DFT results

AlFeF6 (P-31c), neutral Al-site vacancy (VAl), 48-atom cell by DFT (PBEsol) → net magnetic moment of the simulation cell (spin only) 27 Bohr magnetons, maximum local spin moment 3.466 Bohr magnetons
In6Mg5Sr (Cmmm) by DFT (PBEsol) → near-Fermi-level density of states (DOS, window half-width ≈ 0.4 eV) 0.405 states/eV per atom, Voigt–Reuss–Hill shear modulus 13.78 GPa, aggregate Young's modulus Y (VRH) 37.13 GPa, ν (Hill average) 0.347, polycrystalline longitudinal sound velocity 3.368 km s⁻¹, aggregate shear-wave velocity V_S 1.630 km s⁻¹